DFT results

1. a Si dangling bond (backed by three C) near the interface of SiO2 on the polar faces of 4H-SiC, 0.8 Å into the 4H-SiC from interface 1, the Si face, (0001), of 4H-SiC against SiO2, total charge +1, reaction: Si-H → bare Si + H in a nearby bond: r2SCAN (remark: one path at one site in one model; an end point may not be fully relaxed; the same calculation in HSE06 missed its lab check) energy of the final state relative to the neutral passivated site alone and a hole at the valence edge of 4H-SiC 2.42 eV